Simulation summary

formula & symmetry & case & functional & remark & result \\
\hline
wurtzite ZnO & - & Ag_Zn–Sn_Zn, charge +2, spin 1/2, about C1 symmetry, nucleus: Ag with 4 O at 2.03 to 2.51 Å, part of the defect and with the most spin & r²SCAN on HSE06 geometries & - & net spin on the atom (in its Voronoi cell) 0.352 electrons \\
HfZrO4 & Pc & Y on Hf's site next to Y on Zr's site, polar orthorhombic phase, Hf and Zr in alternate (001) planes, charge -1, spin 1/2, about C1 symmetry, nucleus: Hf with 7 O at 2.05 to 2.21 Å, 2.16 Å from the atom with the most spin & r²SCAN on HSE06 geometries & this charge is never the stable one & net spin on the atom (in its Voronoi cell) -0.015 electrons \\
tetragonal SrTiO₃ & I4/mcm, tetragonal & Ru_Ti defect, charge -1, spin 1/2, about C4h symmetry, nucleus: Ti with 6 O at 1.90 to 1.99 Å, 3.88 Å from the atom with the most spin, mean of 4 alike & r²SCAN on HSE06 geometries & some of the distortion may be the host's own & net spin on the atom (in its Voronoi cell) 0.002 electrons \\
3C-SiC & - & Au_Si defect, 3C polytype, charge +2, spin 1/2, about C3v symmetry, nucleus: Au with 4 C at 2.09 to 2.10 Å, part of the defect, 2.1 Å from the atom with the most spin & PBEsol on HSE06 geometries & - & net spin on the atom (in its Voronoi cell) 0.170 electrons \\
monoclinic HfO₂ & P2₁/c, monoclinic & Ba_Hf–Hᵢ, charge 0, spin 1/2, about C1 symmetry, nucleus: Hf with 8 O at 2.04 to 2.88 Å, 2.15 Å from the atom with the most spin & HSE06 hybrid DFT & this charge is never the stable one & net spin on the atom (in its Voronoi cell) -0.007 electrons; net p spin on the atom (in its PAW sphere) -0.001 electrons; net d spin on the atom (in its PAW sphere) -0.006 electrons \\
zinc-blende GaP & - & Te_P–Va_P, charge +1, spin 1/2, about C1 symmetry, nucleus: Ga with 3 P at 2.37 to 2.38 Å, with the most spin & DD-PBE0 on HSE06 geometries & this charge is never the stable one & net spin on the atom (in its Voronoi cell) 0.366 electrons \\
wurtzite GaN & P6₃mc, hexagonal & Ru_Ga defect, charge +2, spin 1/2, about Cs symmetry, nucleus: Ru with 4 N at 1.88 to 1.93 Å, part of the defect and with the most spin & DD-PBE0 on HSE06 geometries & - & net spin on the atom (in its Voronoi cell) 0.628 electrons \\
diamond-cubic Ge & - & As_Ge–Va_Ge, at the measured lattice, charge 0, spin 1/2, about Cs symmetry, nucleus: Ge with 4 Ge at 2.44 to 2.47 Å, 4.19 Å from the atom with the most spin, mean of 2 alike & HSE06 hybrid DFT & probably depends on the cell's size; sensitive to the k-mesh & net spin on the atom (in its Voronoi cell) 0.038 electrons; net s spin on the atom (in its PAW sphere) 0.002 electrons; net p spin on the atom (in its PAW sphere) 0.022 electrons; net d spin on the atom (in its PAW sphere) 0.001 electrons \\
α-quartz SiO₂ & P3₂21, trigonal & Ga_Si–P_Si, charge +1, spin 1/2, about C1 symmetry, nucleus: P with 4 O at 1.50 to 1.54 Å, part of the defect, 4.32 Å from the atom with the most spin & DD-PBE0 on HSE06 geometries & HSE06, which gave the structure, may spread the hole too far & net spin on the atom (in its Voronoi cell) 0.000 electrons \\
monoclinic ZrO₂ & P2₁/c, monoclinic & Nb_Zr–Fᵢ, charge -2, spin 1, about C1 symmetry, nucleus: Zr with 7 O at 2.03 to 2.30 Å, 3.39 Å from the atom with the most spin & PBEsol on HSE06 geometries & - & net spin on the atom (in its Voronoi cell) 0.016 electrons \\
zinc-blende SiGe & F-43m & Sn on Ge's site next to a vacancy of Si, an ordered alloy, charge -1, spin 1/2, about Cs symmetry, nucleus: Sn with 3 Si at 2.73 Å and 3 Ge at 2.94 to 3.02 Å, part of the defect, 3.02 Å from the atom with the most spin & r²SCAN on HSE06 geometries & sensitive to the k-mesh & net spin on the atom (in its Voronoi cell) -0.009 electrons \\
diamond cubic Si & - & Caᵢ defect, charge 0, spin 1, about C3v symmetry, nucleus: Si with 4 Si at 2.35 to 2.36 Å, 5.99 Å from the atom with the most spin, mean of 3 alike & r²SCAN on HSE06 geometries & probably depends on the cell's size & net spin on the atom (in its Voronoi cell) 0.008 electrons \\